Calculated properties

HfWF3 (Pmmm) by DFT-HSE06 => calculated electronic band gap 0.0 eV
LiNbNi2As2 (R3m) by DFT-r2SCAN => mass density 6.83 g/cm³, E_hull (compound itself excluded from the hull) 1 meV atom⁻¹, atomisation energy per atom 4.42 eV atom⁻¹